Simulation summary

compound	space group	system	theory	remark	result
tetragonal CaZr₂Ir₂	I4/mmm	+1.5% biaxial strain in the (001) plane	DFT-LDA	-	density of states within about 0.2 eV of the Fermi level 0.769 states/eV per atom
trigonal SnPbS₄	P3m1	2 + 2 superlattice	r2SCAN+D3(BJ)	-	density 5.307 g/cm³; mean distance to the nearest neighbour 2.624 Å; lattice constant a 3.731 Å; lattice constant c 23.57 Å; mean distance from Sn to its 6 nearest neighbours 2.589 Å; mean distance from Pb to its 6 nearest neighbours 2.659 Å
Mo2RuIr5Al4	I4/mmm	+1.6% uniaxial strain along [100]	r2SCAN+SOC	-	theoretical band gap 0.00 eV
Ruddlesden-Popper Ba2ZrO4	I4/mmm	-	r²SCAN	without LO-TO splitting	highest zone-center phonon frequency 533 cm-1